Calculated properties

crystal & symmetry & system & functional & remark & result & experimental value \\
\hline
elpasolite-type K2NaGaF6 & Fm-3m & - & r2SCAN, from the elastic constants & - & longitudinal sound speed of a polycrystal 5.25 km/s; shear sound speed of a polycrystal 3.02 km/s; Debye temperature from the elastic constants 414 K & - \\
ZnIn$_2$SnP$_4$ & I-42m & - & r²SCAN & - & lattice thermal conductivity in its best direction at 300 K by the Boltzmann equation in r2SCAN 38.95 W/(m K) & - \\
ZrNb2C3 & Immm & - & r²SCAN & - & density 7.35 g/cm³; energy above competing phases 16 meV/atom; cohesive energy 7.67 eV/atom; states at Fermi level 0.31 per eV per atom & - \\
L12 YPt$_3$ & Pm-3m & - & r2SCAN, with independent particles & - & film's extinction coefficient k at 365 nm 3.06; film's refractive index n at 365 nm 2.19 & - \\
o-Zr$_3$N$_4$(1 0 1) surface & - & - & r2SCAN+rVV10 & - & surface energy 2.00 J/m2 & - \\
Sc$_2$HfN$_3$ & P-3m1 & - & r²SCAN & - & net magnetic moment 0.00 μB/atom & - \\
MgAlCrS4 & Pnma & - & r2SCAN+rVV10 & the magnetic order is undecided & largest atomic moment 2.78 μB; magnetisation 0.26 T; lead of parallel spins over the best other order -1 meV per magnetic atom & - \\
Hg2Cd2ZnTe5 & C2 & temperature: 900, bands: hse06, carriers: holes, doping: 19 & r2SCAN's bands fitted to HSE06's (with spin-orbit coupling) & - & band gap of the bands used, in HSE06 with spin-orbit coupling 0.72 eV & - \\
BaAg$_2$SiS$_4$ & I222 & - & DD-r2SCANH with spin-orbit coupling & - & theoretical band gap 2.46 eV & BaAg2SiS4 (tetragonal, I-42m): band gap 2.2 eV \\
beta-NaGaO$_2$ & - & - & r²SCAN & - & formation energy -2.06 eV/atom & - \\
CaCo2Si2 & I4/mmm & - & r²SCAN & - & phonon-limited resistivity at 300 K along the best direction 8.40 μΩ cm & - \\
La$_5$Zn$_2$O$_2$ & Ima2 & - & r2SCAN+rVV10, with independent particles & - & film's extinction coefficient k at 193 nm 1.33; film's refractive index n at 193 nm 1.26 & - \\
ordered MgSnAs$_{1.5}$P$_{0.5}$ & C2 & temperature: 300 & r²SCAN & - & lattice thermal conductivity along c at 300 K by the Boltzmann equation in r2SCAN 11.86 W/(m K) & - \\
Fe$_3$Ni$_2$ & R-3m & - & r²SCAN & - & largest atomic moment 3.00 μB; magnetisation 2.08 T; size of the spin polarisation at Fermi level 71 %; lead of parallel spins over the best other order 103 meV per magnetic atom & Fe0.6Ni0.4 (alloy, Fm-3m): ordered moment 2.44 μB (polycrystal, for Fe, 298 K, disordered, neutron scattering); Fe0.6Ni0.4 (alloy, L1_0, P4/mmm): saturation magnetisation 1.847 T (film) \\
chalcopyrite ZnSiAs2 & I-42d & - & Boltzmann equation in r2SCAN+rVV10 & - & share of the lattice thermal conductivity that is tunnelling between modes at 300 K by the Boltzmann equation in r2SCAN 1.00 %; ratio of the best direction's lattice thermal conductivity to the worst's at 300 K by the Boltzmann equation in r2SCAN 1.11; lattice thermal conductivity in its worst direction at 300 K by the Boltzmann equation in r2SCAN 21.21 W/(m K); mean width of the phonons, as a share of their frequency, at 300 K by the Boltzmann equation in r2SCAN 0.40 %; mean lattice thermal conductivity at 300 K by the Boltzmann equation in r2SCAN 22.76 W/(m K); mean lattice thermal conductivity in r2SCAN with dispersion forces at 300 K in grains of 20 nm 3.845 W/(m K) & thermal conductivity 0.14 W/(cm K) (300 K) \\
LaBiO$_2$I$_2$ & P4mm & - & DD-r2SCANH with spin-orbit coupling & - & excess of the least direct gap over the band gap by DD-r2SCANH 0.22 eV & - \\
ThCu$_2$Si$_2$(1 0 3) surface & I4/mmm & - & r²SCAN & - & work function 3.78 eV & - \\
CdBeS$_2$ & Pna2$_1$ & - & r²SCAN & - & net magnetic moment 0.00 μB/atom & - \\
RbAg2AsS4 & I222 & (031) surface & r2SCAN+rVV10 & - & surface energy 0.36 J/m2 & - \\
Tl2Ru2O7 & Fd-3m & - & r²SCAN & - & formation energy -1.05 eV/atom & - \\
Zr$_2$Fe$_3$Si(11-22) surface & P6$_3$/mmc & - & r²SCAN & - & work function 3.81 eV & - \\
ordered HgTe$_{0.8}$Se$_{0.2}$ & I-4 & - & r2SCAN+rVV10 & - & density 7.89 g/cm³; energy above competing phases 8 meV/atom; cohesive energy 1.81 eV/atom; states at Fermi level 0.01 per eV per atom & - \\
Nd2BiO2 & I4/mmm & - & r²SCAN & - & density 7.83 g/cm³; energy above competing phases -89 meV/atom; states at Fermi level 0.14 per eV per atom & - \\
Rb$_2$GeS$_3$ & C2/m & - & r2SCAN+rVV10 & - & lattice thermal conductivity along a at 300 K by the Boltzmann equation in r2SCAN 0.58 W/(m K); lattice thermal conductivity along b at 300 K by the Boltzmann equation in r2SCAN 0.87 W/(m K); lattice thermal conductivity along c at 300 K by the Boltzmann equation in r2SCAN 0.54 W/(m K); free path beyond which half of the heat is carried at 300 K by the Boltzmann equation in r2SCAN 6.9 nm; mean lattice thermal conductivity with one isotope of each element at 300 K by the Boltzmann equation in r2SCAN 0.70 W/(m K); share of the heat-carrying phonons' scattering that is by four-phonon collisions at 300 K by the Boltzmann equation in r2SCAN 25.0 % & - \\
Ca$_4$GaSn$_3$ & Pmm2 & - & r²SCAN & - & shear modulus 29 GPa; Young's modulus 71 GPa & - \\
rock-salt ScP(1 0 0) surface & - & - & r²SCAN & - & work function 4.42 eV & - \\
ordered Mg$_{0.8}$Cd$_{0.2}$S & R3m & - & HSE & - & lattice thermal conductivity along a at 300 K by the Boltzmann equation in HSE06 19.33 W/(m K); lattice thermal conductivity along b at 300 K by the Boltzmann equation in HSE06 19.33 W/(m K); lattice thermal conductivity along c at 300 K by the Boltzmann equation in HSE06 5.51 W/(m K); free path beyond which half of the heat is carried at 300 K by the Boltzmann equation in HSE06 42.6 nm; mean lattice thermal conductivity with one isotope of each element at 300 K by the Boltzmann equation in HSE06 15.43 W/(m K); share of the heat-carrying phonons' scattering that is by four-phonon collisions at 300 K by the Boltzmann equation in HSE06 11.8 % & - \\
Cu$_2$InBS$_4$ & I-4 & - & B3LYP & - & theoretical band gap 2.52 eV & - \\
Cu$_2$AlBS$_4$ & I-4 & - & Boltzmann equation in r2SCAN+rVV10 & - & share of the lattice thermal conductivity that is tunnelling between modes at 300 K by the Boltzmann equation in r2SCAN 2.00 %; ratio of the best direction's lattice thermal conductivity to the worst's at 300 K by the Boltzmann equation in r2SCAN 1.14; lattice thermal conductivity in its worst direction at 300 K by the Boltzmann equation in r2SCAN 7.35 W/(m K); mean width of the phonons, as a share of their frequency, at 300 K by the Boltzmann equation in r2SCAN 1.80 %; mean lattice thermal conductivity in r2SCAN with dispersion forces at 300 K 7.69 W/(m K) & - \\
EuAl$_2$S$_4$ & Cccm & - & HSE & - & theoretical band gap 3.19 eV & - \\
BaZnSbF & P4/nmm & - & r2SCAN+rVV10 & - & mean linear thermal expansion at 300 K in the full quasi-harmonic approximation by r2SCAN 17.0 10⁻⁶/K; share of the positive part of the expansion at 300 K that modes with a negative Grüneisen parameter cancel, by r2SCAN 0.00 %; adiabatic warming under pressure at 300 K by r2SCAN with dispersion forces 8.43 K/GPa & - \\
Ho2SCl2 & R-3m & - & vdW-DF3-opt2 & - & density 6.25 g/cm³; energy above competing phases -24 meV/atom; states at Fermi level 0.33 per eV per atom & - \\